NiAs-type niobium monosulfide, Cl_S center, 1 in every 18 substituted | r²SCAN+SOC | substitution energy E_sub 1.7 eV